Simulation summary

Q: What does r²SCAN+rVV10 give for Pm-3m Sr3BiN(110) on F-43m SiC(110)?
A: The interfacial work of separation is 1.75 J m⁻², the minimum atom–atom distance between film and substrate is 1.76 Å and the interface dipole potential step ΔV is -3.58 eV.

Task: estimate the r²SCAN+rVV10 result for Fd3̄m germanium (111) with a Fm3̄m lithium sulfide (111) overlayer.
Answer: interfacial work of separation 0.531 J m⁻², minimum atom–atom distance between film and substrate 2.99 Å and interface dipole potential step ΔV -1.05 eV

Q: What does r²SCAN+rVV10 give for Fm3̄m aluminum (111) with a P6₃/mmc titanium (0001) overlayer?
A: The interfacial work of separation is 3.63 J m⁻², the minimum atom–atom distance between film and substrate is 2.59 Å and the V_CPD is 0.560 eV.

Q: What does r²SCAN+rVV10 give for P4₂/mnm magnesium fluoride (100) with a P2₁3 ruthenium monosilicide (100) overlayer?
A: The interfacial work of separation is 0.584 J m⁻², the minimum atom–atom distance between film and substrate is 2.22 Å and the interface dipole potential step ΔV is -0.268 eV.

Q: What does r²SCAN+rVV10 give for Cmcm Ca₃VN₃ (010) with a R3̄m PtCoO₂ (0001) overlayer, coincidence cell 2 (remark: this method failed a lab check: work of separation)?
A: The interfacial work of separation is 3.35 J m⁻².

Task: estimate the r²SCAN+rVV10 result for P4₂/nmc hafnium oxide (101) with an I4₁/a SrAu₂O₄ (100) overlayer.
Answer: interfacial work of separation 2.21 J m⁻², minimum atom–atom distance between film and substrate 1.94 Å and interface dipole potential step ΔV -0.496 eV

Task: estimate the r²SCAN+rVV10 result for Pm3̄m Cu₃Au (111) with a P6₃/mmc Ti₂GaN (0001) overlayer.
Answer: interfacial work of separation 4.17 J m⁻², minimum atom–atom distance between film and substrate 2.51 Å and V_CPD -0.112 eV

Q: What does r²SCAN+rVV10 give for Pnma strontium indate (001) with a F4̄3m gallium phosphide (110) overlayer?
A: The interfacial work of separation is 1.11 J m⁻², the minimum atom–atom distance between film and substrate is 1.67 Å and the interface dipole potential step ΔV is 0.688 eV.

Task: estimate the r²SCAN+rVV10 result for P42/nmc HfO2(001) on F-43m BN(100), fit 2.
Answer: interfacial work of separation 5.19 J m⁻², minimum atom–atom distance between film and substrate 1.52 Å and interface dipole potential step ΔV -3.12 eV

Task: estimate the r²SCAN+rVV10 result for Fd3̄m LaNi₂ (111) with a Fm3̄m PtIn₂ (111) overlayer.
Answer: interfacial work of separation 2.13 J m⁻², minimum atom–atom distance between film and substrate 2.50 Å and V_CPD 1.02 eV

Task: estimate the r²SCAN+rVV10 result for Pm-3m ScAl3(100) on P42/mnm MgF2(100) (remark: this method failed a lab check: work of separation).
Answer: interfacial work of separation 0.547 J m⁻²

Task: estimate the r²SCAN+rVV10 result for P2₁/c zirconia (110) with a Pm3̄m HoTl (111) overlayer (remark: this method failed a lab check: work of separation).
Answer: interfacial work of separation 1.87 J m⁻²

Q: What does r²SCAN+rVV10 give for P6₃/mmc molybdenum diselenide (0001) with a Pna2₁ cadmium diphosphide (110) overlayer?
A: The interfacial work of separation is 0.373 J m⁻², the minimum atom–atom distance between film and substrate is 2.91 Å and the interface dipole potential step ΔV is 0.115 eV.

Q: What does r²SCAN+rVV10 give for P6₃/mmc Nb₂AlC (0001) with a Fm3̄m platinum (111) overlayer?
A: The interfacial work of separation is 6.01 J m⁻², the minimum atom–atom distance between film and substrate is 2.53 Å and the V_CPD is 1.03 eV.

Q: What does r²SCAN+rVV10 give for Pnnm InS(010) on R-3m RbTmO2(10-14), fit 3?
A: The interfacial work of separation is 0.678 J m⁻², the minimum atom–atom distance between film and substrate is 2.10 Å and the interface dipole potential step ΔV is 3.62 eV.

Task: estimate the r²SCAN+rVV10 result for Pnnm ruthenium diantimonide (110) with a P2₁/m hafnium trisulfide (001) overlayer.
Answer: interfacial work of separation 0.425 J m⁻², minimum atom–atom distance between film and substrate 2.54 Å and interface dipole potential step ΔV 1.15 eV